DFT results

Pd4ZrHf2As4 [No. 6]
functional: DFT (r2SCAN)
electrons per atom (filled shells, As 4s): 1.5
band centre from the Fermi level (filled shells, As 4s): -12.06 eV
electrons per atom (filled shells, As 4p): 3.7
band centre from the Fermi level (filled shells, As 4p): -4.15 eV

In6Se7 [No. 11]
functional: r2SCAN+rVV10
states at the Fermi level per eV per atom of its element (In 5s): 0.003
states at the Fermi level per eV per atom of its element (In 5p): 0.001
states at the Fermi level per eV per atom of its element (Se 4p): 0.004

C27H26O5S [No. 1]
functional: r2SCAN+rVV10
hole mass (along a): 0.97 m_e

Y3Ir3Si2 [Pnma]
functional: DFT (r2SCAN)
nearest neighbours (Ir–Si): 2.37 Å
nearest neighbours (Y–Ir): 2.82 Å
nearest neighbours (Y–Si): 2.95 Å

Ag13Mg3 [No. 99]
functional: DFT (r2SCAN)
nearest neighbours (Ag–Ag): 2.89 Å
nearest neighbours (Mg–Ag): 2.89 Å

GaPdAu2 [No. 69]
functional: DFT (r2SCAN)
colour CIELAB (L*): 81
colour CIELAB (a*): 3
colour CIELAB (b*): 6
colour CIELAB (C*): 6

Mo2ZnO4 [No. 227]
functional: r2SCAN+U
distance to the next valence band of its spin: 0.09 eV

NaRbS [No. 129]
functional: r2SCAN+rVV10
distance to the next valence band: 0.00 eV

GaRh3Mg2 [No. 65]
functional: DFT (r2SCAN)
permittivity at 633 nm (ε1): -2.8
permittivity at 633 nm (ε2): 14

TiMn2Ga4 [I4/mmm]
functional: DFT (r2SCAN)
interband ε2 (0.5 eV): 41
interband ε2 (0.75 eV): 37
interband ε2 (1 eV): 29
interband ε2 (1.25 eV): 24
interband ε2 (1.5 eV): 20
interband ε2 (2 eV): 19

Ag2Hf [No. 139]
functional: DFT (r2SCAN)
resistivity times mean free path along worst axis: 28.7 ×10⁻¹⁶ Ω m²
spin polarisation of current: -1 %

BiNiTi3 [No. 11]
functional: DFT (r2SCAN)
log moment slope with log volume: 3.56
hydrostatic bulk modulus: 103 GPa

Cu5Pt6W [No. 65]
functional: DFT (r2SCAN)
resistivity times mean free path along worst axis: 15.8 ×10⁻¹⁶ Ω m²

Co5NbSc4 [No. 123]
functional: DFT (r2SCAN)
plasma frequency: 2.69 eV
rms Fermi velocity: 3.12 ×10⁵ m/s
resistivity times mean free path: 24.0 ×10⁻¹⁶ Ω m²
lowest plasma frequency: 1.36 eV
highest plasma frequency: 3.15 eV
resistivity times mean free path along best axis: 17.6 ×10⁻¹⁶ Ω m²

In3AsTe3 [Cm]
functional: GW (G0W0 from HSE06)
calculated least direct gap: 0.73 eV
quasiparticle weight at valence top: 0.75
quasiparticle weight at conduction bottom: 0.78
calculated band gap with spin-orbit coupling: 0.69 eV
calculated least direct gap with spin-orbit coupling: 0.69 eV

GaIn2Ag8 [No. 12]
functional: DFT (r2SCAN)
field gradient Vzz (In): -2.57 ×10²¹ V/m²
field gradient's asymmetry (In): 0.23
quadrupole coupling size (In): 47.9 MHz
highest NQR line (In): 7.95 MHz
field gradient Vzz (Ga): 0.75 ×10²¹ V/m²
field gradient's asymmetry (Ga): 0.26

PdWHf2 [No. 123]
functional: DFT (r2SCAN)
absorption of a small sphere in water (400 to 700 nm): 14 μm²/μm³
absorption of a small sphere in water (700 to 1350 nm): 5.7 μm²/μm³

Fe4Pt [I4/m]
functional: DFT (r2SCAN)
bulk modulus: 197 GPa

CoZn2Rb3F9 [No. 164]
functional: r2SCAN+U
calculated least direct gap: 4.02 eV

CaMg2(SO4)3 [P63/m]
functional: DFT (r2SCAN)
bulk modulus: 39 GPa

BiLa2O5 [No. 5]
functional: DFT (r2SCAN)
electrons per atom (filled shells, Bi 6p): 1.3
band centre from the valence band top (filled shells, Bi 6p): -3.32 eV
electrons per atom (filled shells, O 2p): 4.8
band centre from the valence band top (filled shells, O 2p): -1.63 eV

Mg(BH4)2 [P42nm]
functional: DFT (r2SCAN)
electrons per atom (filled shells, B 2p): 2.9
band centre from the valence band top (filled shells, B 2p): -1.21 eV
electrons per atom (filled shells, H 1s): 1.0
band centre from the valence band top (filled shells, H 1s): -2.53 eV

SnSe (tin selenide) [No. 63]
functional: r2SCAN+rVV10
electron mass within layers: 0.48 m_e
electron density of states mass: 0.73 m_e
effective density of conduction states at 300 K: 1.6e+19 per cm³
distance to the next conduction band: 1.94 eV
hole mass: 0.61 m_e
hole mass within layers: 1.2 m_e
measured: SnSe (orthorhombic, Pnma): hole mass 0.15 m_e (density-of-states)

MnMgGe2O6 [No. 14]
functional: r2SCAN+U
quadrupole coupling size (Mn): 12.7 MHz
highest NQR line (Mn): 3.52 MHz

Ni4V5P4 [No. 87]
functional: DFT (r2SCAN)
elastic constant (C11): 368 GPa
elastic constant (C12): 137 GPa
elastic constant (C13): 166 GPa
elastic constant (C33): 372 GPa
elastic constant (C44): 125 GPa
elastic constant (C66): 118 GPa

MoCdTl2F6 [No. 225]
functional: r2SCAN+U
site moments (Mo): 1.79 μB
site moments (F): 0.03 μB

C4H8N12O6 [No. 14]
functional: r2SCAN+rVV10
energy of formation: -0.12 eV per atom

CuAg2F6 [No. 14]
functional: hybrid DFT (HSE06)
calculated band gap: 1.81 eV

Ir4BaB4 [No. 86]
functional: DFT (r2SCAN)
bulk modulus: 219 GPa

Zn6AgCo [No. 187]
functional: DFT (r2SCAN)
calculated band gap: 0.00 eV

PbVP2O8 [No. 12]
functional: r2SCAN+U
energy above hull: 0.0 meV/atom
density: 4.82 g/cm³
formation energy with spin-orbit coupling: -2.356 eV/atom

Cu8Fe2O21P4 [No. 12]
functional: r2SCAN+U
electrons per atom (filled shells, Cu 3d): 9.2
band centre from the valence band top (filled shells, Cu 3d): -3.58 eV
electrons per atom (filled shells, Fe 3d): 5.6
band centre from the valence band top (filled shells, Fe 3d): -6.66 eV
electrons per atom (filled shells, P 3p): 1.0
band centre from the valence band top (filled shells, P 3p): -6.25 eV